DFT results

When S3Ta2 (space group #11) is calculated with r²SCAN, the bulk modulus is 95 GPa. When Au2IrLa3Mg3 (space group #189) is calculated with r²SCAN, the mean Bader charge (La) is 1.36 e, the mean Bader charge (Mg) is 1.34 e, the mean Bader charge (Ir) is -3.63 e and the mean Bader charge (Au) is -2.23 e. When IrPd3Al4 (space group P4/mmm) is calculated with r²SCAN, the calculated band gap is 0.00 eV. When Au3Br2ClCs6 (space group #12) is calculated with r²SCAN+rVV10, the energy above hull is 78 meV/atom, the cohesive energy is 2.86 eV/atom, the density is 4.83 g/cm³ and the formation energy with spin-orbit coupling is -1.126 eV/atom. We ran r²SCAN+rVV10 on ZnBr2·2H2O (space group Immm) and found that its formation energy is -1.05 eV/atom. As measured, it has a formation enthalpy of -923.9 kJ/mol for ZnBr2(H2O)2 (298 K). When Cu2InTe3 (space group #9) is calculated with r²SCAN+rVV10, the resistivity times mean free path along worst axis is 34.7 ×10⁻¹⁶ Ω m². We ran r²SCAN on calcium tantalum oxynitride (CaTaO2N) (space group #26) and found that its distance to the next valence band is 0.16 eV. When Cl4F2In2Np (space group #12) is calculated with r²SCAN+rVV10, the electron density of states mass is 14 m_e, the effective density of conduction states at 300 K is 1.3e+21 per cm³, the distance to the next conduction band of its spin is 0.00 eV, the distance to the conduction bottom of the other spin is 0.39 eV, the hole mass is 1.9 m_e and the hole density of states mass is 2.2 m_e.